DFT results

r²SCAN+rVV10 gives the reaction Ge2H6 → GeH2(GeH3)* + H* (opening one of the surface's Si-Si bonds) on H-passivated Si(100)-2×1 with each dimer atom bonded to one H (in-plane cell area 1.18 nm²) a product-state length of the newly formed Ge–Si bond of 2.38 Å and a product-state length of the newly formed H–Si bond of 1.49 Å.

r²SCAN+rVV10 gives the reaction GeH4(g) → GeH3* + H* (dissociative adsorption) at the two atoms of one dimer (bare Si and bare Si) on clean Si(001)-(2×1) with a single substitutional P in the top layer, at the nearest equivalent site not directly bonded to the reaction site (in-plane supercell area 2.36 nm²) a bond distance of the new Ge-Si bond in the product state of 2.37 Å and a bond distance of the new H-Si bond in the product state of 1.49 Å.

r²SCAN+rVV10 gives the reaction GeH4(g) → GeH3* + H* (dissociative adsorption) at the two atoms of one dimer (bare Si and bare Si) on clean Si(001)-2×1, with one Ge atom in the nearest like top site that isn't bonded to the site (2.36 nm² cell) a bond distance of the new Ge-Si bond in the product state of 2.37 Å and a bond distance of the new H-Si bond in the product state of 1.49 Å.

r²SCAN+rVV10 gives the reaction GeH4(g) + H* → GeH3* + H2(g) (exchange with a surface group; the molecule's Ge atom gives one of its own H atoms to the leaving group, and takes the surface's) at a surface Si atom on H-covered Si(001)-2×1, with one C atom just under the site (2.36 nm² cell) a bond distance of the new Ge-Si bond in the product state of 2.38 Å and a bond distance of the new Ge-H bond in the product state of 1.53 Å.